First-principles data

formula, case, theory, r²SCAN-based G₀W₀ offset of the lowest unoccupied d level above the conduction band edge [eV]
monoclinic divanadium trioxide, start: r²SCAN, spin-polarised G₀W₀@r2SCAN, 0.00